When U2Si (C2/m, no. 12) (spin-paired calculation) is calculated with r2SCAN, the computed VBM–CBM gap is 0.0 eV.
We ran r2SCAN on NaAu3Ga (Pmn21, no. 31) (spin-paired calculation) and found that its mass per unit volume is 10.75 g/cc, its atomisation energy per atom is 3.10 eV atom⁻¹ and its density of states at the Fermi energy is 0.25 per eV per atom.